Calculated properties

compound, symmetry, theory, result
Co2NiAl2, R3m, PBEsol, C13 91.77 GPa; C33 345.1 GPa; C44 77.93 GPa; largest on-site spin moment 0.954 Bohr magnetons; VRH Poisson's ratio 0.312; longitudinal acoustic velocity (polycrystalline average) 6.532 km s⁻¹
WCo8, I4/mmm, PBEsol, C13 210.7 GPa; C33 360.5 GPa; C44 180.5 GPa; largest on-site spin moment 1.280 Bohr magnetons; VRH Poisson's ratio 0.290; longitudinal acoustic velocity (polycrystalline average) 6.148 km s⁻¹
ScCuOS, "P4/nmm, tetragonal", PBEsol, C13 69.73 GPa; C33 148.1 GPa; C44 15.06 GPa; VRH Poisson's ratio 0.356; longitudinal acoustic velocity (polycrystalline average) 5.670 km s⁻¹; transverse sound velocity vt of the polycrystalline aggregate 2.682 km s⁻¹
BiRhF6 (bismuth rhodium fluoride), "R-3, rhombohedral", PBEsol, C13 21.97 GPa; C33 58.52 GPa; C44 33.50 GPa; longitudinal acoustic velocity (polycrystalline average) 2.728 km s⁻¹; transverse sound velocity vt of the polycrystalline aggregate 1.685 km s⁻¹; Debye temperature from elastic wave velocities 225.4 K
Cr2Sn, I4/mmm, PBEsol, C13 147.9 GPa; C33 281.2 GPa; C44 90.29 GPa; VRH Poisson's ratio 0.299; longitudinal acoustic velocity (polycrystalline average) 5.938 km s⁻¹; transverse sound velocity vt of the polycrystalline aggregate 3.178 km s⁻¹
CaCu2SiSe4, "I-42m, tetragonal", HSEsol, C13 52.48 GPa; C33 47.17 GPa; C44 21.38 GPa; VRH Poisson's ratio 0.388; longitudinal acoustic velocity (polycrystalline average) 3.927 km s⁻¹; transverse sound velocity vt of the polycrystalline aggregate 1.683 km s⁻¹
In5AlP6 (indium aluminum phosphide), "P-4m2, tetragonal", PBEsol, C13 55.14 GPa; C33 98.01 GPa; C44 44.98 GPa; VRH Poisson's ratio 0.291; empirical Vickers hardness estimate 5.140 GPa; longitudinal acoustic velocity (polycrystalline average) 5.093 km s⁻¹
MgCd2SeTe2, "P3m1, trigonal", PBEsol, C13 28.23 GPa; C33 66.46 GPa; C44 11.99 GPa; VRH Poisson's ratio 0.349; longitudinal acoustic velocity (polycrystalline average) 3.449 km s⁻¹; transverse sound velocity vt of the polycrystalline aggregate 1.661 km s⁻¹
NiCu2Al intermetallic, "P4/mmm, tetragonal", r2SCAN, C13 135.7 GPa; C33 225.9 GPa; C44 101.2 GPa; VRH Poisson's ratio 0.328
Ga2Al3As5, R3m, PBEsol, C13 35.84 GPa; C33 141.5 GPa; C44 36.10 GPa; VRH Poisson's ratio 0.258; empirical Vickers hardness estimate 6.185 GPa; longitudinal acoustic velocity (polycrystalline average) 5.382 km s⁻¹
SrAg2S2 (strontium silver sulfide), "P-3m1, trigonal", PBEsol, C13 44.87 GPa; C33 102.5 GPa; C44 23.22 GPa; VRH Poisson's ratio 0.320; longitudinal acoustic velocity (polycrystalline average) 4.216 km s⁻¹; transverse sound velocity vt of the polycrystalline aggregate 2.167 km s⁻¹
SrCu2 intermetallic, "P6/mmm, hexagonal", HSE06, C13 28.44 GPa; C33 48.94 GPa; C44 23.18 GPa; VRH Poisson's ratio 0.293; longitudinal acoustic velocity (polycrystalline average) 3.638 km s⁻¹; transverse sound velocity vt of the polycrystalline aggregate 1.969 km s⁻¹